Calculated properties

According to BEEF-vdW, a neutral vacant tin site (site 2 of 3) in La2Pd3InSn4 in P-4m2, no. 115 (supercell size: 30 atoms, reference: pure elements) (remark: doubtful: it includes the strain energy of another functional's geometry) has a defect formation energy of 1.35 eV.
According to rev-vdW-DF2, AuCu7Sn8 in P2/m has a density of states within about 0.4 eV of the Fermi level of 0.335 states/eV per atom.
According to r2SCAN, a (001)-oriented surface of HfZrCu3 in Cmcm, no. 63 (d_slab = 8.4 Å) has a mean distance to the nearest neighbour of 2.562 Å, a distance between the film's outermost nuclei of 6.348 Å and a shortest distance between two atoms of 2.375 Å.
According to PBEsol+DMFT, Mn2FeInN in P4/mmm has a largest lasting moment of a d shell in the paramagnet of 3.080 μB and a largest instantaneous moment of a d shell of 3.352 μB.